{"formula": "zirconium orthogermanate", "sg": "P-42_1m, #113", "xc": "PBE+U", "reciprocal of the direction-averaged inverse hole effective mass [m_e]": 1.960}
{"formula": "β-germanium(IV) nitride", "xc": "PW91", "remark": "doubtful", "reciprocal of the direction-averaged inverse hole effective mass [m_e]": 5.545}
{"formula": "w-boron nitride", "case": "+3% strain along [0001], no Poisson relaxation", "xc": "DFT (LDA)", "reciprocal of the direction-averaged inverse hole effective mass [m_e]": 0.737, "strain energy per atom [meV/atom]": 16.36, "uniaxial stress (tension positive) [GPa]": 29.26}
{"formula": "Mg5Zn3S7Se", "sg": "P3m1, #156", "xc": "DFT-PBE", "reciprocal of the direction-averaged inverse hole effective mass [m_e]": 0.707}